First-principles data

We ran HSE06 on a neutral Ga vacancy (site 4 of 5) in SrAg3Ga9 (P-1) (26-atom cell, from the pure elements) (remark: doubtful: it includes the strain energy of another functional's geometry) and found that its E_form is -0.25 eV.